Computed values

compound & space group & system & theory & remark & result \\
\hline
ZnTi$_{2}$N & P6$_{3}$/mmc & mercury substitutional on zinc (Hg$_\text{Zn}$), 12.5% Hg doping & r2SCAN+D3(BJ)-ATM & - & mean density of states in a window of roughly ±0.4 eV centred on E$_{F}$ 0.488 states/eV per atom \\
CdMg$_{5}$S$_{6}$(010) & C2/m & 5.5 Å thick & PBEsol & - & ionization potential (IP) 4.39 eV \\
SrHfP2 & R3m & - & r2SCAN+SOC & - & mean density of states in a window of roughly ±0.4 eV centred on E$_{F}$ 0.126 states/eV per atom \\
Pt$_{2}$TiHfSe$_{8}$ & - & gallium substitutional on platinum (Ga$_\text{Pt}$) (site 1 of 2) in a sheet, site fraction 1/4 & HSE06 & - & work function φ 5.93 eV \\
Al$_{2}$MgBaSi(010) & Imm2 & 9.2 Å thick & HSE06 & doubtful: it includes the strain energy of another functional's geometry & surface formation energy 0.91 J m⁻² \\
La$_{6}$NSe$_{3}$S$_{2}$(010) & C2/m & 12.3 Å thick & HSE06 & - & mean density of states in a window of roughly ±0.2 eV centred on E$_{F}$ 0.356 states/eV per atom \\
CrFePt6 & P4/mmm & - & r2SCAN & - & mean density of states in a window of roughly ±0.4 eV centred on E$_{F}$ 0.929 states/eV per atom; spin polarization around the Fermi energy 29.54 %; maximum spin magnetic moment on a single atom 3.543 Bohr magnetons \\
RbCuF3 & - & (100) film, about 12 Å thick & PBEsol & - & work function φ 6.04 eV \\
Mg2PtSn & P63/mmc & (0001) surface, 4.2 Å film & HSE06 & - & work function φ 2.54 eV \\
Ga$_{3}$B$_{2}$As$_{5}$ & Imm2 & neutral lithium at an interstitial site (Li$_\text{i}$), simulation box of 70 atoms & r2SCAN & - & maximum atomic displacement in the host lattice 0.146 angstrom \\
Nb2W5 & R-3m & (10-11) surface, 7.6 Å film & mBEEF & - & work function φ 3.95 eV \\
chalcopyrite zinc tin phosphide & I$\bar{4}$2d & bismuth substitutional on phosphorus (Bi$_\text{P}$), site fraction 1/16 & HSE06 & doubtful: it includes the strain energy of another functional's geometry & substitution energy 1.18 eV \\
MoTa$_{2}$Ti(010) & Immm & 4.6 Å thick & PET-MAD-S 1.6 (machine-learned potential) & - & surface formation energy 2.53 J m⁻² \\
MnCu3In4 & I4/mmm & - & r2SCAN & doubtful: the cell and its end members may not have kept one structure & alloy formation enthalpy from the P4/mmm parent compounds MnIn and CuIn -16.55 meV per atom \\
Ti$_{4}$BTe$_{2}$ & I4/m & neutral tellurium monovacancy (V$_\text{Te}$), simulation box of 28 atoms & PBEsol & - & mean density of states in a window of roughly ±0.4 eV centred on E$_{F}$ 0.929 states/eV per atom \\
Sn5GeSe6 & C2/m & (010) surface, 12.5 Å film & r2SCAN & - & average nearest-neighbor distance 2.734 angstrom; distance between the top and bottom atomic planes of the slab 10.91 angstrom; separation of the closest pair of atoms 2.576 angstrom \\
RuV$_{8}$(110) & I4/mmm & 12.6 Å thick & HSE06 & doubtful: it includes the strain energy of another functional's geometry & surface formation energy 2.98 J m⁻² \\
Al$_{8}$Ga$_{2}$V(001) & P$\bar{1}$ & 13.9 Å thick & LDA & - & work function φ 4.43 eV \\
MnAu8Cu2 & - & (110) film, about 8 Å thick (on the ordered crystal's own axes) & PBEsol & - & mean density of states in a window of roughly ±0.2 eV centred on E$_{F}$ 0.377 states/eV per atom; spin polarization around the Fermi energy -9.68 %; maximum spin magnetic moment on a single atom 4.100 Bohr magnetons \\
Mn$_{5}$Ge & - & (100) slab, ~7 Å thick, outermost Mn replaced by Cu & HSE06 & doubtful & work function φ 4.48 eV \\
Al$_{2}$Sr$_{3}$Si$_{2}$(010) & Immm & 4.8 Å thick & HSEsol & - & work function φ 2.40 eV \\
La3Y12Sc & P4/mmm & neutral Sc-on-La antisite (site 2 of 2), 32-atom cell, from the pure elements & PBEsol & - & defect formation energy 0.04 eV \\
W3SnS4Se4 & Pm & neutral Se vacancy (site 1 of 4), 24-atom cell, from the pure elements & PET-MAD-S 1.6 (machine-learned potential) & doubtful: it includes the strain energy of another functional's geometry & defect formation energy 0.84 eV \\
AlLaCaS$_{4}$ & P2$_{1}$/m & - & HSE06 & - & ΔH$_{f}$ -1.92 eV/atom \\
Cu$_{3}$Ir & P4/nmm & - & PET-OMat-S (machine-learned potential) & - & Voigt–Reuss–Hill shear modulus 73.32 GPa; E$_{Hill}$ 192.6 GPa; elastic modulus C$_{11}$ 288.4 GPa; elastic modulus C$_{12}$ 112.9 GPa; elastic modulus C$_{13}$ 147.6 GPa; elastic modulus C$_{33}$ 182.4 GPa \\
Al$_{4}$RhLaSi$_{2}$ & P4/mmm & neutral rhodium monovacancy (V$_\text{Rh}$), 32-atom host supercell, chemical potentials taken from the elemental phases & optB88-vdW & doubtful: it includes the strain energy of another functional's geometry & defect formation energy 4.10 eV \\
rock-salt HfC & Fm-3m & Pd substituting for Hf, 6.25% Pd & HSEsol & - & mean density of states in a window of roughly ±0.4 eV centred on E$_{F}$ 0.094 states/eV per atom \\
PbZrF6 & Cmme & - & PBEsol & - & mean atomic volume 14.0 Å³ per atom \\
CaIrPtSi2 & P4/nmm & - & PBEsol & without LO-TO splitting & highest-frequency Γ mode without LO–TO splitting 431 cm^-1 \\
Ir$_{3}$Cr & Pm$\bar{3}$m & - & r2SCAN+rVV10 & - & mean density of states in a window of roughly ±0.2 eV centred on E$_{F}$ 0.657 states/eV per atom; average band velocity magnitude at E$_{F}$ 5.992 10⁵ m/s; spin polarization around the Fermi energy 41.72 %; maximum spin magnetic moment on a single atom 2.410 Bohr magnetons \\
SnAu$_{2}$(001) & I4/mmm & 12.7 Å thick & r2SCAN & - & average nearest-neighbor distance 2.757 angstrom; distance between the top and bottom atomic planes of the slab 10.74 angstrom; separation of the closest pair of atoms 2.628 angstrom \\
ScPd2Zn3 & P6/mmm & Au substituting for Zn, 1 in 18 & HSE06 & - & mean density of states in a window of roughly ±0.4 eV centred on E$_{F}$ 0.443 states/eV per atom \\